Calculated properties

1. free-standing (101) slab of tetragonal (P42/nmc) Hf0.5Zr0.5O2 with 5 cation layers, Miller indices referred to a 3.6 × 3.6 × 5.2 Å cell, alternating Hf and Zr planes, 2 O replaced by NH per 45 Å² cell on each surface: one-shot HSE06 on r2SCAN+rVV10 orbitals and geometries (remark: not checked against measurements; sensitive to the arrangement of H) ionisation energy minus that of the adsorbate-free film (taken from the bulk valence band edge, mean of both sides) -0.95 eV
2. unsupported (111) nanosheet comprising 5 cationic layers of orthorhombic Pca21-HfO2, polar axis [001], 45 Å² surface cell with 1 × (N substituted for O on the P+ surface, H⁺ adsorbed on the P− surface): one-shot HSE06 on r2SCAN+rVV10 orbitals and geometries (remark: not checked against measurements; sensitive to the arrangement of H) ionisation energy minus that of the adsorbate-free film (taken from the bulk valence band edge, mean of both sides) -0.70 eV
3. unsupported (110) nanosheet comprising 8 cationic layers of orthorhombic Pca21-ZrO2, polar axis: c, adsorbed H2O: 2 per face, cell area: 37 Å²: one-shot HSE06 on r2SCAN+rVV10 orbitals and geometries (remark: not checked against measurements; sensitive to the arrangement of H) ionisation energy minus that of the adsorbate-free film (taken from the bulk valence band edge, mean of both sides) 0.57 eV
4. freestanding (10-10)-oriented film of wurtzite AlN (P63mc, 6 cation layers thick), 2×1 lateral supercell (A = 31 Å²), top and bottom surfaces each carrying 3 HF: one-shot HSE06 on r2SCAN+rVV10 orbitals and geometries (remark: not checked against measurements; some molecules are loosely bound and turn easily; sensitive to the arrangement of H) ionisation energy minus that of the adsorbate-free film (taken from the bulk valence band edge, mean of both sides) 2.26 eV